Calculated properties

crystal  space group  system  functional  result
Ba6InAl  I4/mmm  -  r2SCAN  bulk elastic modulus 13 GPa
Na2TlInS4  P2/m  -  r2SCAN  m<sub>e</sub>* (6° from [100]) 0.28 m_e; effective mass of electrons along the crystallographic b axis 0.41 m_e; m<sub>e</sub>* at 6° from the ab-plane normal 0.66 m_e
Er2Os3Ga10  P4/mbm  -  r2SCAN  ε<sub>2</sub>^inter(3 eV) 19; ε<sub>2</sub>^inter(5 eV) 14
Sc-Ir-Au compound Sc<sub>3</sub>Ir<sub>2</sub>Au  #123  -  r2SCAN  number of electrons in occupied 3d states per Sc atom 1.9; centre of gravity of the occupied Sc 3d states with respect to the Fermi energy -2.86 eV; number of electrons in occupied 5d states per Ir atom 8.1; centre of gravity of the occupied Ir 5d states with respect to the Fermi energy -3.09 eV; number of electrons in occupied 5d states per Au atom 9.6; centre of gravity of the occupied Au 5d states with respect to the Fermi energy -5.24 eV
Hf-Ti-Al compound HfTi<sub>3</sub>Al<sub>2</sub>  #164  -  r2SCAN  average volume per atom 17.3 Å3/atom
ScVGe  P4/nmm  -  r2SCAN  real dielectric function ε<sub>1</sub>(633 nm) 6.0; imaginary dielectric function ε<sub>2</sub>(633 nm) 21
bismuth magnesium fluoride BiMgF<sub>6</sub>  #163  -  r2SCAN  modulus of the magnesium nuclear quadrupole coupling e²Qq/h 1.74 MHz; highest Mg NQR frequency 0.521 MHz; principal EFG component V<sub>zz</sub> at the F site 12.8 ×10²¹ V/m²; asymmetry parameter η of the F EFG tensor 0.16
hexagonal Ba2NiRuO6  P63/mmc  99Ru Mössbauer parameters  r2SCAN  isomer shift (IS) at the Ru site relative to Ru metal 0.05 mm/s; electric quadrupole interaction parameter eQV_zz for ruthenium 0.04 mm/s; principal EFG component V<sub>zz</sub> at the Ru site 0.54 ×10²¹ V/m²; asymmetry parameter η of the Ru EFG tensor 0.00
Sr-Ca-Ag compound Sr<sub>5</sub>CaAg<sub>6</sub>  #71  -  r2SCAN  reflectance (λ = 450 nm) 52 %; reflectance (λ = 550 nm) 46 %; reflectance (λ = 633 nm) 38 %; reflectance (λ = 650 nm) 37 %
Ba3Mg7Al2  R-3m  -  r2SCAN  volume-specific absorption cross-section σ<sub>abs</sub>/V of a small sphere in H₂O (400–700 nm) 19 μm²/μm³; volume-specific absorption cross-section σ<sub>abs</sub>/V of a small sphere in H₂O (700–1350 nm) 5.4 μm²/μm³
zirconium chromium phosphide ZrCrP  #129  -  r2SCAN  modulus of the chromium nuclear quadrupole coupling e²Qq/h 5.82 MHz; highest Cr NQR frequency 2.91 MHz; principal EFG component V<sub>zz</sub> at the P site 1.50 ×10²¹ V/m²; asymmetry parameter η of the P EFG tensor 0.00
SbO<sub>2</sub>F  #9  -  r2SCAN  rigidity modulus 67.5 GPa; Young's modulus E 155 GPa; Poisson ratio (ν) 0.15; ρ 5.72 g cm⁻³; bulk modulus of elasticity 66.2 GPa; universal anisotropy factor A<sub>U</sub> 3.0
Mn<sub>2</sub>O<sub>5</sub>P  #15  -  r²SCAN+U  number of electrons in occupied 3d states per Mn atom 5.0; centre of gravity of the occupied Mn 3d states with respect to the top of the valence band -3.14 eV; number of electrons in occupied 3p states per P atom 1.0; centre of gravity of the occupied P 3p states with respect to the top of the valence band -6.54 eV; number of electrons in occupied 2p states per O atom 5.1; centre of gravity of the occupied O 2p states with respect to the top of the valence band -4.18 eV
SrCo4Ga8  I4/mmm  -  r2SCAN  Bader volume averaged over Sr sites 16.5 Å³; Bader volume averaged over Co sites 13.4 Å³; Bader volume averaged over Ga sites 15.5 Å³
AgMgSe<sub>2</sub>O<sub>6</sub>  #12  -  r2SCAN  average volume per atom 14.6 Å3/atom
barium scandium americium oxide Ba<sub>3</sub>Sc<sub>2</sub>AmO<sub>9</sub>  #164  -  r2SCAN  number of electrons in occupied 5f states per Am atom 5.8; centre of gravity of the occupied Am 5f states with respect to the top of the valence band -1.97 eV; number of electrons in occupied 2p states per O atom 4.9; centre of gravity of the occupied O 2p states with respect to the top of the valence band -2.13 eV
TlCr3O8  C2/m  -  r²SCAN+U shifted to the HSE06 gap  direct absorption onset at α = 1 μm⁻¹ 3.10 eV; theoretical absorption onset energy minus bandgap 0.08 eV; direct absorption onset at α = 10 μm⁻¹ 3.24 eV; α<sub>dir</sub>(589 nm) 0.00 per μm; theoretical maximum power conversion efficiency of a 0.5 μm thick solar cell from direct absorption 3.4 %
tetragonal YAcO2S  P4mm  -  r2SCAN  m* of holes parallel to the (001) plane 1.0 m_e; effective hole mass along the crystallographic c axis 3.2 m_e
Nb6MnAs2  P-62m  -  r2SCAN  number of electrons in occupied 4d states per Nb atom 4.3; centre of gravity of the occupied Nb 4d states with respect to the Fermi energy -2.54 eV; number of electrons in occupied 3d states per Mn atom 5.8; centre of gravity of the occupied Mn 3d states with respect to the Fermi energy -2.27 eV; number of electrons in occupied 4s states per As atom 1.4; centre of gravity of the occupied As 4s states with respect to the Fermi energy -12.66 eV
Cu-Ag-Zn compound CuAgZn<sub>5</sub>  #123  -  r2SCAN  elastic stiffness C11 152 GPa; elastic stiffness C12 49.0 GPa; elastic stiffness C13 87.0 GPa; elastic stiffness C33 132 GPa; elastic stiffness C44 59.2 GPa; elastic stiffness C66 18.1 GPa
Np<sub>2</sub>H<sub>2</sub>IBr<sub>3</sub>  #156  -  r²SCAN+rVV10  electron eff. mass (ab plane) 18 m_e
hexagonal RbK2Bi  P-6m2  -  HSE06  theoretical minimum direct energy gap 0.49 eV; bandgap calculated with spin–orbit coupling (SOC) 0.00 eV
tetragonal TbCo9Si2  I41/amd  -  r2SCAN  ΔE<sub>f</sub> -0.23 eV/atom
EuBiSb  Cmcm  -  r²SCAN+rVV10  Bader volume averaged over Eu sites 21.1 Å³; Bader volume averaged over Bi sites 33.8 Å³; Bader volume averaged over Sb sites 34.8 Å³
cesium ytterbium indium telluride CsYbInTe<sub>3</sub>  #63  -  r²SCAN+rVV10  centre of gravity of the occupied In 5s states with respect to the Fermi energy -7.24 eV; number of electrons in occupied 5p states per In atom 1.8; number of electrons in occupied 5s states per Te atom 1.7; centre of gravity of the occupied Te 5s states with respect to the Fermi energy -11.79 eV; number of electrons in occupied 5p states per Te atom 4.6; centre of gravity of the occupied Te 5p states with respect to the Fermi energy -3.16 eV
sodium iron chloride Na<sub>2</sub>Fe<sub>2</sub>Cl<sub>7</sub>  #4  -  r²SCAN+U+rVV10  Bader volume averaged over Na sites 9.6 Å³; Bader volume averaged over Fe sites 11.9 Å³; Bader volume averaged over Cl sites 34.0 Å³
strontium vanadium oxide SrV<sub>2</sub>O<sub>4</sub>  #59  -  r²SCAN+U  effective mass of electrons 8.60 m_e
Ca-Au-Zn-Al compound CaAuZnAl<sub>2</sub>  #44  -  r2SCAN  reflectance (λ = 450 nm) 55 %; reflectance (λ = 550 nm) 60 %; reflectance (λ = 633 nm) 64 %; reflectance (λ = 650 nm) 64 %
KCoCrSe3  P21/m  -  HSE06  theoretical energy gap 1.63 eV
Mn-Cu-Au compound MnCuAu<sub>4</sub>  #123  -  r2SCAN  DOS(E<sub>F</sub>) (with SOC) 0.30 per eV per atom
sodium radium iridium hydride NaRaIrH<sub>6</sub>  #216  -  r2SCAN  energy above hull (E<sub>hull</sub>) 0.0 meV/atom; cohesive energy (E<sub>coh</sub>) 3.21 eV/atom; ρ 5.85 g cm⁻³; SOC-corrected formation energy -0.579 eV/atom
Ti2CuGa2  P4/mbm  -  r2SCAN  elastic stiffness C11 216 GPa; elastic stiffness C12 96.3 GPa; elastic stiffness C13 87.0 GPa; elastic stiffness C33 206 GPa; elastic stiffness C44 114 GPa; elastic stiffness C66 93.4 GPa